Calculated properties

Compound; Symmetry; Method; Calculated VBM–CBM gap [eV]
Ca3Ag2Sn2Sb4; P-3m1; HSE06; 0.00
GeSSe; P2; HSE06+D3(BJ); 0.97